Computed values

Compound & Space group & Functional & Cell volume per atom [Å³ per atom] \\
\hline
ZrV2TaSi8 & C222 & GGA-PBE & 14 \\